Calculated properties

HISS predicts that TaAgPd in Ama2, #40 (remark: doubtful) has a ΔE_mix vs. Cmcm TaPd2 and Cmcm TaAg2 of 4.112 meV/atom.